Computed values

r2SCAN on r2SCAN+rVV10 geometries gives a surface Ru atom (bonded to H, O and 9 Ru, and to As of the adsorbate; 1.0 Å below the adsorbate-free surface's top heavy atom; one of 2 alike) beside reacted AsH3 (split into As (on Ru) and 3 × H (on Ru)) on Ru(0001), with a quarter layer of O in hcp hollows (2×2) (coverage 0.99 per nm²) (remark: other products may be lower) a Bader atomic charge q(Ru) in the electronic ground state of 0.23 e and a Bader charge of Ru with the core hole (hole charge included) of -0.09 e.